DFT results

| formula | space group | case | functional | remark | substitution energy [eV] |
|---|---|---|---|---|---|
| Cd₂GeAs₄ | No. 62 | hafnium-on-cadmium substitution (Hf_Cd), site fraction 1/8 | r2SCAN | doubtful | 0.2 |
| Y2CS | R-3m | Si substituting for C, 1 in 7 | MS-PBEl | doubtful: it includes the strain energy of another functional's geometry | 0.7 |
| Ru₂NiCu | No. 123 | manganese-on-copper substitution (Mn_Cu), site fraction 1/9 | PBEsol | doubtful | -0.7 |
| HfVF₆ | No. 225 | titanium-on-vanadium substitution (Ti_V), site fraction 1/4 | SOGGA | doubtful: it includes the strain energy of another functional's geometry | -0.1 |
| Heusler Rh₂NiSn | - | platinum-on-nickel substitution (Pt_Ni), site fraction 1/8 | r2SCAN | doubtful: the cells may be in different spin or electronic states, so their differences needn't come from the stated change | -0.1 |
| rock-salt TiC | No. 225 | rhenium-on-titanium substitution (Re_Ti), site fraction 1/16 | PET-MAD-S 1.6 (machine-learned potential) | - | 2.1 |
| Ga₃PAsSb | No. 115 | selenium-on-arsenic substitution (Se_As), site fraction 1/4 | r2SCAN | doubtful | 0.5 |
| Ru₂CoNiAl₄ | No. 123 | iridium-on-ruthenium substitution (Ir_Ru) (site 1 of 2), site fraction 1/8 | r2SCAN | doubtful: it includes the strain energy of another functional's geometry | -0.6 |
| W₂MoTe₆ | No. 187 | niobium-on-molybdenum substitution (Nb_Mo), site fraction 1/4 | rVV10 | - | -0.5 |
| LaCu₄Ga | No. 216 | nickel-on-copper substitution (Ni_Cu), site fraction 1/16 | PBEsol | - | 0.0 |
| Zr₅Si₃ | No. 162 | germanium-on-silicon substitution (Ge_Si), site fraction 1/18 | HSE06 | - | 0.0 |
| Ti₃Ni₄Ge₂Si₂ | No. 12 | palladium-on-nickel substitution (Pd_Ni), site fraction 1/12 | HSE06 | - | 0.1 |